Computed values

Ge at the coincidence-site-lattice (CSL) interface of Cu(111) and trigonal Ta2N(0001) with Ta termination, 1 solute per 0.72 nm², 13:9 surface unit cell match, twist angle 13.9°, Ta2N strain -1.2% and -1.2%
functional: r2SCAN
remark: not checked against measurements; an idealized interface, with no sites tried inside the Ta2N; the conductor would break within itself first
E_seg^FS, solute from a bulk substitutional site in Cu to the Ta2N fracture surface (negative = binding): -0.98 eV